| Crystal | Case | Theory | Remark | Result |
|---|---|---|---|---|
| wurtzite AlN:O with 6.25% anion-site substitution and 2.08% of cation sites vacant for charge compensation | Al47N45O3 supercell, cell shape and volume relaxed to zero stress | HSE06 hybrid DFT | this method missed its lab check | calculated bandgap (counting any defect levels) 4.64 eV |
| Ce-substituted ZrO2 with the tetragonal P42/nmc structure and an Ce cation fraction of 6.25% | epitaxial constraint: polar phase (111), biaxial strain +2%, orientation of lowest energy for this phase, 1 SQS, Zr30Ce2O64 | HSE06 on r2SCAN+rVV10 geometries | not checked against measurements | calculated bandgap (counting any defect levels) 4.09 eV |
| antipolar orthorhombic (Pbca) HfO2 with Al on 6.25% of the cation sites and compensating vacancies on 1.56% of the O sites | clamped to the polar phase's (111) plane at +3% biaxial strain, in its own lowest orientation, one quasi-random Hf30Al2O63 cell | DFT-LDA | not checked against measurements | calculated bandgap (counting any defect levels) 3.94 eV |
| HfO2 in the monoclinic P21/c phase with cation-site fractions of 6.25% Al and 3.12% Ce and a compensating O-site vacancy fraction of 1.56% | σ = 0, single SQS configuration, Hf29Al2CeO63 | r2SCAN+rVV10 | not checked against measurements | calculated bandgap (counting any defect levels) 2.32 eV |
| (Al, F) co-doped rutile TiO2 with 1 Al replacing Ti and 1 F replacing O in 8 formula units | lowest-energy configuration found, (110) film coherently strained to MoO2, space group P1 | HSE06 on r2SCAN+rVV10 geometries | not checked against measurements | calculated bandgap 3.89 eV |
| polar orthorhombic (Pca21) HfO2 with La on 3.12% of the cation sites, Sc on 3.12% of the cation sites and compensating vacancies on 1.56% of the O sites | stress-free, one quasi-random Hf30LaScO63 cell, uniform polarization reversal through the tetragonal structure | HSE06 on r2SCAN+rVV10 geometries | the tetragonal structure is distorted | calculated bandgap (at the transition state) 5.65 eV |
| Gd,Sc-codoped polar orthorhombic (Pca2_1) ZrO2 with Gd on 3.12% and Sc on 3.12% of the cation sites and compensating vacancies on 1.56% of the O sites | σ = 0, single SQS configuration, Zr30GdScO63 | DFT-LDA | not checked against measurements; 4f levels left out | calculated bandgap (counting any defect levels) 3.38 eV |
| AlN in the flat-layer P6_3/mmc-type hexagonal structure (planarity imposed), 27.1% of cation sites occupied by Sc | epitaxially strained to the (0001) plane of the wurtzite phase at -1% biaxial strain, single Al35Sc13N48 SQS | r2SCAN meta-GGA | the same calculation in HSE06 missed its lab check | calculated bandgap (counting any defect levels) 2.04 eV |